First-principles data

At the GGA-PBEsol level, the (100) surface of Ir8Pd (space group I4/mmm) (8.1 Å film) shows a workfunction of 5.0 eV.

According to GGA-PBEsol, a (101)-oriented surface of tetragonal Ta$_2$Nb$_2$Mn (space group I4/mmm) (12.4 Å film) has a specific surface energy of 2.9 J/m2.

According to PET-MAD-S 1.6 (machine-learned potential), a (110)-oriented surface of monoclinic Ca$_3$Ga$_4$Si$_2$ (space group C2/m) (7.8 Å film) has a specific surface energy of 1.1 J/m2.

According to r²SCAN, neutral Zn on the Ru site ($\mathrm{Zn_{Ru}}$) in tetragonal TiRuZn (space group I4mm) (27-atom cell) has an average outward displacement of the defect's nearest neighbors of 0.005 Å and a largest displacement magnitude among host-lattice atoms of 0.077 Å.

At the MS0 level, Nb substituting for Mo (6-fold site) in WMo9Ge6 (space group C2) (1 in 18) (remark: doubtful: it includes the strain energy of another functional's geometry) shows a ΔE$_{sub}$ of -0.4 eV.

According to r²SCAN, a (11$\bar{2}$0)-oriented surface of rhombohedral Cd$_3$ZnS$_3$Te (space group R3m) (8.3 Å film) (remark: doubtful: it includes the strain energy of another functional's geometry) has a specific surface energy of 0.6 J/m2.

According to LDA, a neutral Se-on-Mo antisite (next to 6 Se) in Ta2Mo2Se7Te (space group Pm) (24-atom cell) has a mean density of states in a window of roughly ±0.4 eV centred on E$_F$ of 0.509 states/eV per atom.

At the GGA-PBEsol level, neutral Ag on the Cu site ($\mathrm{Ag_{Cu}}$) in tetragonal Pd$_3$AgCu$_2$ (space group P4/mmm) (24-atom cell, from the pure elements) shows an E$_{form}$ of 0.5 eV.

According to HISS, a (110)-oriented surface of monoclinic ScAgF$_4$ (space group P2$_1$/c) (9.7 Å film) has an electron affinity of 3.4 eV.

According to GGA-PBEsol, LiTaNb2O8 (space group P-1) has a formation energy from the elements of -2.7 eV atom⁻¹.

According to HSE, a Br-for-Te substitution ($\mathrm{Br_{Te}}$) in monoclinic Cu$_2$HgSiSe$_2$Te$_2$ (space group C2) (1 in 8) has a theoretical maximum gap around the Fermi energy of 0.760 eV and a theoretical gap between the highest occupied and lowest unoccupied levels of 0.000 eV.

According to GGA-PBEsol, tetragonal ZrTi$_5$Fe$_4$Cu$_2$ (space group I4/mmm) has an average volume per atom of 13 Å³ per atom.

At the r²SCAN+rVV10 level, trigonal Cd$_5$HgS$_2$Se$_4$ (space group P3) shows a formation energy from the elements of -0.7 eV atom⁻¹.

At the DD-RSH-CAM level, a neutral S vacancy (site 1 of 3) in Zn6S3SeTe2 (space group Cm) (24-atom cell) shows a theoretical maximum gap around the Fermi energy of 2.185 eV and a theoretical gap between the highest occupied and lowest unoccupied levels of 2.185 eV.

According to SevenNet-l3i5 (machine-learned potential), rhombohedral AuBa2N (space group No. 160) (remark: without LO-TO splitting) has a highest-frequency Γ mode without LO–TO splitting of 273 1/cm.

According to HSE, a neutral K interstitial ($\mathrm{K_{i}}$) in EuGe2-type BaSi$_2$ (54-atom cell) (remark: doubtful: the cells may differ in a second way, such as a distortion that only some of them made, so their differences needn't come from the stated change) has a mean density of states in a window of roughly ±0.4 eV centred on E$_F$ of 0.256 states/eV per atom.

At the GGA-PBEsol level, a (100)-oriented surface of tetragonal K$_3$InBr$_4$ (space group I4/mmm) (13.1 Å film) shows a specific surface energy of 0.1 J/m2.

At the GGA-PBEsol level, the neutral Te self-interstitial ($\mathrm{Te_{i}}$) in monoclinic Y$_6$ZnTe$_3$S$_2$ (space group C2/m) (36-atom cell, from the pure elements) (remark: doubtful: a label or description may not fit the structure that was computed) shows an E$_{form}$ of 0.8 eV.

At the HSE level, tetragonal Nb$_2$Co$_2$GaAs (space group I$\bar{4}$2d) shows a theoretical VBM–CBM gap of 1.1 eV.

At the HSE level, the (10-10) surface of Pd2NiSb6 (space group P-31m) (5.7 Å film) shows a theoretical VBM–CBM gap of 0.0 eV.

According to r²SCAN+D3(BJ), triclinic ZrGeSSe$_3$ (space group P1) has a mean density of states in a window of roughly ±0.4 eV centred on E$_F$ of 0.150 states/eV per atom.

According to r²SCAN, monoclinic Ni$_3$PdPt$_4$Sn$_4$ (space group Cm) has an average volume per atom of 16 Å³ per atom.

At the vdW-DF-cx level, a (11$\bar{2}$0)-oriented surface of trigonal NiAgBi$_2$ (space group P$\bar{3}$m1) (12.9 Å film) (remark: doubtful: it includes the strain energy of another functional's geometry) shows a specific surface energy of 0.9 J/m2.

At the r²SCAN+D3(BJ) level, a two-dimensional crystal of trigonal GaAlSeS (space group P$\bar{3}$m1) (1 layer) (remark: doubtful) shows an electron affinity of 3.4 eV.

According to HSE, an Ag-for-Pd substitution ($\mathrm{Ag_{Pd}}$) in cubic TaPdCu$_4$ (space group F$\bar{4}$3m) (1 in 4) has a ΔE$_{sub}$ of 1.4 eV.

At the HSE level, a (010)-oriented surface of monoclinic Cu$_2$HgGeSSe$_3$ (space group Cm) (8.0 Å film) shows a theoretical smallest valence-to-conduction band gap at the same k-point of 1.933 eV.

According to GGA-PBEsol, trigonal HfPd$_3$Al$_2$ (space group P$\bar{3}$m1) has a lowest Γ-point phonon frequency excluding acoustic modes (imaginary reported as negative) of 47.07 1/cm.

At the r²SCAN+D3(BJ) level, tetragonal Ti$_3$RuPd$_4$ (space group P4/mmm) shows a theoretical VBM–CBM gap of 0.0 eV.

At the r²SCAN+rVV10 level, the (10-10) surface of Rh2Co (space group P-3m1) (4.6 Å film) shows a specific surface energy of 2.8 J/m2.

At the HSE level, Nb2Co3Ag (space group Ama2) shows a mean density of states in a window of roughly ±0.4 eV centred on E$_F$ of 0.654 states/eV per atom.

According to r²SCAN+SOC, CsAgF3 (space group Cmmm) has a mean density of states in a window of roughly ±0.4 eV centred on E$_F$ of 0.270 states/eV per atom.

At the HISS level, rhombohedral ordered InAs$_{0.4}$Sb$_{0.6}$ (space group R$\bar{3}$m) shows a mean density of states in a window of roughly ±0.2 eV centred on E$_F$ of 0.449 states/eV per atom.